{"compound": "SrIn2Bi", "system": "film, in (100) orientation,, about 10 Å thick (on the ordered crystal's own axes), with Al for the outermost In", "method": "HISS+SOC", "work function φ [eV]": 4.1}
{"compound": "rhombohedral GaAlS3", "space_group": "R32, no. 155", "system": "neutral aluminum-on-gallium antisite, 40-atom cell, from the pure elements", "method": "SevenNet-l3i5 (machine-learned potential)", "formation energy E_f [eV]": -1.4}
{"compound": "rhombohedral Y2Ir3Rh", "space_group": "R-3m, no. 166", "system": "gold-for-rhodium substitution, 1 in 4", "method": "r²SCAN", "a [Å]": 5.353, "lattice parameter c [Å]": 13.05, "average distance from the dopant site to its 6 nearest neighbors [Å]": 2.712, "relative change in volume per atom [%]": 0.877}
{"compound": "triclinic Cs2SnPbSe6", "space_group": "P1, no. 1", "method": "SCAN", "remark": "doubtful: it includes the strain energy of another functional's geometry", "formation energy [eV/atom]": -0.7}
{"compound": "tetragonal Ba5SrLa2In8", "space_group": "I4/mmm, no. 139", "method": "GGA-PBEsol", "density of states within about 0.4 eV of the Fermi energy [states/eV per atom]": 0.734, "arithmetic mean of the Voigt and Reuss shear moduli [GPa]": 17.02, "polycrystalline Young's modulus (Hill) [GPa]": 43.39, "highest Gamma-point phonon wavenumber of the calculated cell [cm⁻¹]": 129.5, "VRH Poisson's ratio": 0.275, "longitudinal wave velocity of the polycrystalline aggregate [km s⁻¹]": 3.023}
{"compound": "monoclinic In3Al2AsSb4", "space_group": "C2, no. 5", "system": "(100) facet, 9.9 Å film", "method": "HSE", "calculated energy gap [eV]": 1.3}
{"compound": "monoclinic Ge2TeSe2S4", "space_group": "C2/m, no. 12", "method": "HSE", "remark": "doubtful: it includes the strain energy of another functional's geometry", "energy of mixing ΔE_mix (reference states: Ge2TeSe6 and Ge2TeS6, both in space group C2/m) [meV/atom]": 19.56}
{"compound": "MgSiO3 post-perovskite", "space_group": "Cmcm, no. 63", "system": "rhenium-for-magnesium substitution, 25% Re", "method": "TASK", "calculated highest occupied to lowest unoccupied eigenvalue gap [eV]": 1.425}
{"compound": "ZrTi2Sn2Se10", "system": "neutral selenium-site vacancy (next to 1 Sn and 2 Ti) in a sheet, 30-atom cell", "method": "r²SCAN", "separation of the outermost nuclei along the surface normal [Å]": 3.400, "mean radial shift ⟨Δr⟩ of the defect's first neighbours (negative if inward) [Å]": 0.430, "largest host-atom relaxation distance [Å]": 0.581}
{"compound": "tetragonal TaNbMo2", "space_group": "P4/mmm, no. 123", "system": "(110) facet, 4.5 Å film", "method": "HSE", "work function φ [eV]": 4.5}
{"compound": "PtPdCu2", "space_group": "Fm-3m", "system": "(110) surface, 10.5 Å film", "method": "HISS+SOC", "remark": "doubtful: it includes the strain energy of another functional's geometry", "surface formation energy [J/m^2]": 1.6}
{"compound": "monoclinic Ti4AlSb", "space_group": "C2/m, no. 12", "method": "GGA-PBEsol", "incompressibility [GPa]": 125}
{"compound": "ScZrRu2", "space_group": "Fm-3m", "system": "neutral Ru-on-Sc antisite, 32-atom cell", "method": "r²SCAN", "mean radial shift ⟨Δr⟩ of the defect's first neighbours (negative if inward) [Å]": -0.051, "largest host-atom relaxation distance [Å]": 0.051}
{"compound": "Sr3Zn2Sn4", "system": "(110) film, about 9 Å thick (on the ordered crystal's own axes), with Pb for the outermost Sn", "method": "HSE", "density of states within about 0.2 eV of the Fermi energy [states/eV per atom]": 0.432}
{"compound": "orthorhombic ZrMnGe", "space_group": "Pnma, no. 62", "system": "(010) facet, 7.4 Å film", "method": "r²SCAN", "remark": "doubtful: it includes the strain energy of another functional's geometry", "surface formation energy [J/m^2]": 2.0}
{"compound": "cubic Sc3TlB", "space_group": "Pm-3m, no. 221", "method": "r2SCAN+SOC", "density of states within about 0.4 eV of the Fermi energy [states/eV per atom]": 0.805}
{"compound": "tetragonal Hf4FeSi", "space_group": "P4/mcc, no. 124", "system": "(101) facet, 6.1 Å film", "method": "GGA-PBEsol", "density of states within about 0.2 eV of the Fermi energy [states/eV per atom]": 1.206}
{"compound": "monoclinic Rh2In5", "space_group": "C2/m, no. 12", "system": "(100) facet, 13.2 Å film", "method": "LDA", "density of states within about 0.2 eV of the Fermi energy [states/eV per atom]": 0.452}
{"compound": "Ga2AlN2P", "space_group": "P3m1", "system": "neutral N vacancy (next to 3 Al and 1 Ga), 24-atom cell, from the pure elements", "method": "GGA-PBEsol", "formation energy E_f [eV]": 4.1}
{"compound": "rhombohedral Ba2LaTaO6", "space_group": "R-3, no. 148", "system": "rhenium-for-tantalum substitution, 1 in 4", "method": "r2SCAN+D3(BJ)-ATM", "calculated widest DOS gap near the Fermi level E_F [eV]": 2.107, "calculated highest occupied to lowest unoccupied eigenvalue gap [eV]": 0.000}
{"compound": "trigonal MgPb2Se3", "space_group": "P-3m1, no. 164", "system": "chlorine-for-selenium substitution (site 3 of 4), 1 in 18", "method": "GGA-PBEsol", "substitutional energy [eV]": -0.3}
{"compound": "cubic Mn", "space_group": "I-43m, no. 217", "system": "substitutional zinc (site 3 of 4), 1 in 29", "method": "GGA-PBEsol", "remark": "doubtful: the cells may be in different spin or electronic states, so their differences needn't come from the stated change", "average distance from the dopant site to its 12 nearest neighbors [Å]": 2.505, "relative change in volume per atom [%]": 0.986}
{"compound": "monoclinic BaMg4In8", "space_group": "C2/m, no. 12", "system": "neutral indium-on-magnesium antisite (site 1 of 2), 26-atom cell, from the pure elements", "method": "PET-OMAD-S (machine-learned potential)", "remark": "doubtful", "formation energy E_f [eV]": 0.4}
{"compound": "Ru3Ir2NiAl2", "system": "film, in (110) orientation,, about 8 Å thick (on the ordered crystal's own axes)", "method": "r²SCAN", "density of states within about 0.2 eV of the Fermi energy [states/eV per atom]": 0.986}
{"compound": "hexagonal RuZn2Si", "space_group": "P63/mmc, no. 194", "system": "(10-10) facet, 3.4 Å film", "method": "GGA-PBEsol", "remark": "doubtful", "density of states within about 0.2 eV of the Fermi energy [states/eV per atom]": 0.432}
{"compound": "IrGe4", "space_group": "P3121", "system": "Be substituting for Ir, 1 in 6", "method": "GGA-PBEsol", "density of states within about 0.4 eV of the Fermi energy [states/eV per atom]": 0.295}
{"compound": "tetragonal Ti2Ta2Co", "space_group": "I4/mmm, no. 139", "system": "neutral titanium-on-tantalum antisite, 25-atom cell", "method": "GGA-PBEsol", "mean radial shift ⟨Δr⟩ of the defect's first neighbours (negative if inward) [Å]": -0.003, "largest host-atom relaxation distance [Å]": 0.035}
{"compound": "rhombohedral ZnTe", "space_group": "R-3m, no. 166", "method": "rVV10", "hole effective mass (harmonic mean over directions) [m0]": 0.382, "expt.": "ZnTe (zinc blende, F-43m): hole mass 0.6 m_e (single value)"}
{"compound": "orthorhombic Sr2Pt4Ga3Si", "space_group": "C222, no. 21", "system": "zinc-for-gallium substitution (4-fold site), 1 in 9", "method": "SOGGA", "density of states within about 0.4 eV of the Fermi energy [states/eV per atom]": 0.443}
{"compound": "monoclinic Ni3Ge4", "space_group": "C2/m, no. 12", "method": "HSE", "remark": "doubtful: it includes the strain energy of another functional's geometry", "formation energy [eV/atom]": -0.2}
{"compound": "MoSi2-type HfPd2", "method": "r²SCAN", "a [Å]": 3.399, "lattice parameter c [Å]": 8.717, "ρ_calc [g/cm^3]": 12.91, "mean nearest-neighbour (NN) spacing [Å]": 2.783, "average distance between Hf and its 14 nearest neighbours [Å]": 2.984, "expt.": "a = 3.4 Å (MoSi2 type)"}
{"compound": "monoclinic CsSnSb", "space_group": "C2/m, no. 12", "method": "HSE", "density of states within about 0.4 eV of the Fermi energy [states/eV per atom]": 0.097}